Calculated properties

r2SCAN gives (100) cleavage through a layer of substitutional Mg on Cu sites in cubic Cu in Fm-3m (Γ_Mg = 3.92 nm⁻² (1 per 4 primitive 2D cells), cell charge q = 0, cleavage between atomic planes spaced by 1.79 Å, pre-cleavage state with Mg in the host) a partial charge on magnesium from Bader analysis of 1.53 e, a shortest Mg-Cu interatomic distance of 2.527 angstrom and an elongation along the sheet normal of 0.19 angstrom.